Calculated properties

dried amorphous SiO2, with strained, exposed Si and 1.4 free OH per nm², SnCl4 adsorbed, 1.45 nm² cell, gas at 10 Pa by transition-state theory on ωB97M-V//r2SCAN+rVV10 (remark: not checked against measurements; one patch of a glass that a learned potential made; the slab has a lower form) => log10 θ_mol,eq (fractional, non-reactive) at 250 °C -5.1